Computed values

With r²SCAN, we obtain for Ag₂GeSbS₄ in No. 31 a lattice constant a of 9.750 Å, a lattice constant b of 6.199 Å and a lattice constant c of 5.974 Å.